Simulation summary

- hexagonal Cs-Tl-Bi compound CsTl3Bi2 (P-62m): r2SCAN+rVV10 net moment 0.0 μB/atom
- SrNi2Ir3 (P6/mmm), (21-32) surface, no spin: r2SCAN work function 4.0 eV
- monoclinic titanium carbide Ti4C3 (C2/m): r2SCAN volume 12 Å³/atom
- cubic tantalum nickel carbide Ta4Ni2C (Fd-3m): r2SCAN shear modulus 115 GPa, Young's modulus 298 GPa
- Mg2C (Fm-3m): G0W0@r2SCAN calculated excess of the least direct gap over the band gap by G0W0, before the exciton 0.85 eV
- tetragonal niobium sulfide Nb21S8 (I4/m): r2SCAN net moment 0.0 μB/atom
- cubic Fe-Ir compound Fe15Ir (Pm-3m), H_i: r2SCAN binding energy of one added H atom -0.10 eV, volume that one added H atom takes up 2.0 Å³
- rhombohedral ZnCdTeSe (R3m): r2SCAN+rVV10 bulk modulus 50 GPa
- CoSb3 skutterudite: HSE06 calculated band gap 0.7 eV; vs lab value: band gap = 0.23 eV (skutterudite)
- tetragonal Th-Mg-In compound ThMgIn2 (P4/mmm): r2SCAN surface energy of the lowest termination of the easiest face 0.92 J/m²
- Hf3CuO (Cmcm): r2SCAN+rVV10 bulk modulus 174 GPa
- Y2Al3 (Fdd2): r2SCAN bulk modulus 74 GPa